DFT results

low-density a-InGaZnO4 (ρ = 5.24 g/cm³), O atom (bonded to 2 Ga and 2 Zn; 2.84 Å from the defect) at an O vacancy holding one H (charge +1; as H on metal; the missing O was bonded to 2 Ga and 1 Zn; nearest metals Ga at 1.8 Å, Zn at 2.0 Å, Ga at 2.7 Å, Zn at 3.1 Å and Zn at 3.6 Å)
functional: LAK on r2SCAN geometries
remark: such values missed their lab check; a learned potential made the glass
¹⁷O C_Q: 2.27 MHz